DFT results

At the HISS level, CuAl2-type In2Cu (#140) ([001], [100] shear strain component = +3%) shows a lowest Γ-point phonon frequency excluding acoustic modes (imaginary reported as negative) of 69.42 cm-1.
At the r²SCAN level, AgCuIn2Te4 (silver copper indium telluride) (#121) ((001) plane strained biaxially by +1%) shows a lowest Γ-point phonon frequency excluding acoustic modes (imaginary reported as negative) of 37.88 cm-1.
In experiments on unstrained CaF2 (Fm-3m), the thermal conductivity is 9.71 W/(m K) (298 K). According to r²SCAN, cubic calcium fluoride ([001], [110] shear strain component = +2.25%) has a lowest Γ-point phonon frequency excluding acoustic modes (imaginary reported as negative) of 251.4 cm-1, an isotropic average of the lattice thermal conductivity tensor at room temperature of 10.51 W/m-K and a mean κ_lat of the monoisotopic crystal at room temperature of 10.57 W/m-K.
At the GGA-PBEsol level, CrAl intermetallic (#63) shows a lowest Γ-point phonon frequency excluding acoustic modes (imaginary reported as negative) of -89.10 cm-1.